Calculated properties

crystal	case	functional	remark	binding energy (positive if bound) relative to interstitial H 9.5 Å into the Si0.75Ge0.25 (Fermi level at the VBM of Si0.75Ge0.25) [eV]	binding energy (positive if bound) relative to interstitial H 9.5 Å into the Si0.75Ge0.25 (Fermi level at mid-gap of Si0.75Ge0.25) [eV]	binding energy (positive if bound) relative to interstitial H 9.5 Å into the Si0.75Ge0.25 (Fermi level at the CBM of Si0.75Ge0.25) [eV]
SiO2 on Si0.75Ge0.25(110) strained to Si	Si dangling bond (backed by three Si, a centre of the Pb family) with added H near the interface, 0.8 Å into the Si0.75Ge0.25 from interface 2	r2SCAN	one site in one model; a lower structure may be missing; the same calculation in HSE06 missed its lab check	2.30	2.58	2.31